First-principles data

Calculations on Fe<sub>2</sub>SiB<sub>2</sub> in No. 139 with r2SCAN meta-GGA yield a ρ of 6.26 g/cm^3, an atomisation energy per atom of 5.45 eV/atom and an electronic density of states at the Fermi level N(E<sub>F</sub>) of 0.047 per eV per atom.
Calculations on BaLaTi<sub>2</sub>O<sub>6</sub> in No. 225 with DFT (PBE) yield a ρ of 6.14 g/cm^3, an E<sub>hull</sub> (compound itself excluded from the hull) of 9 meV/atom, an atomisation energy per atom of 6.70 eV/atom and an electronic density of states at the Fermi level N(E<sub>F</sub>) of 0.28 per eV per atom.
Calculations on MnTiO4 in C2/m with r2SCAN+U yield a ρ of 3.82 g/cm^3 and an E<sub>hull</sub> (compound itself excluded from the hull) of 43 meV/atom.
Calculations on Li<sub>2</sub>Mg(CO<sub>3</sub>)<sub>2</sub> in No. 146 with r2SCAN+rVV10 yield a ρ of 2.62 g/cm^3, an E<sub>hull</sub> (compound itself excluded from the hull) of 54 meV/atom and an atomisation energy per atom of 5.51 eV/atom.
Calculations on Hf<sub>2</sub>NiOs in No. 225 with r2SCAN meta-GGA yield a ρ of 15.16 g/cm^3, an E<sub>hull</sub> (compound itself excluded from the hull) of 63 meV/atom, an atomisation energy per atom of 6.95 eV/atom and an electronic density of states at the Fermi level N(E<sub>F</sub>) of 0.65 per eV per atom.
With r2SCAN meta-GGA, we obtain for YCu3Cr4O12 in Im-3 a ρ of 5.94 g/cm^3, an E<sub>hull</sub> (compound itself excluded from the hull) of -12 meV/atom and an atomisation energy per atom of 5.22 eV/atom.
With DFT (PBE), we obtain for iodine (I) in No. 152 a ρ of 4.39 g/cm^3, an E<sub>hull</sub> (compound itself excluded from the hull) of 113 meV/atom, an atomisation energy per atom of 1.21 eV/atom and an electronic density of states at the Fermi level N(E<sub>F</sub>) of 1.13 per eV per atom. In experiments on I (Cmce), the cohesive energy is 1.107 eV per atom (atomization enthalpy at 298 K). In experiments on I (orthorhombic, Cmce), the density is 4.94 g/cm³ (293 K).
Calculations on KWF<sub>7</sub> in No. 160 with DFT (PBE) yield a ρ of 3.18 g/cm^3 and an atomisation energy per atom of 4.71 eV/atom.
With DFT (PBEsol), we obtain for lithium metagermanate (Li<sub>2</sub>GeO<sub>3</sub>) in No. 14 a ρ of 3.36 g/cm^3. Measurements on Li2GeO3 (Cmc21) find a density of 3.5 g/cm³ (single crystal, 293 K, ultrasonic velocity).
With r2SCAN meta-GGA, we obtain for BaSi<sub>6</sub>ON<sub>8</sub> in No. 44 a ρ of 3.77 g/cm^3, an E<sub>hull</sub> (compound itself excluded from the hull) of -9 meV/atom and an atomisation energy per atom of 5.99 eV/atom.
Calculations on YAu2 in Fd-3m with DFT (PBE) yield a ρ of 12.52 g/cm^3, an E<sub>hull</sub> (compound itself excluded from the hull) of 323 meV/atom, an atomisation energy per atom of 3.98 eV/atom and an electronic density of states at the Fermi level N(E<sub>F</sub>) of 0.91 per eV per atom.
With r2SCAN+U, we obtain for RhVO4 in Cmcm a ρ of 5.02 g/cm^3 and an E<sub>hull</sub> (compound itself excluded from the hull) of -28 meV/atom.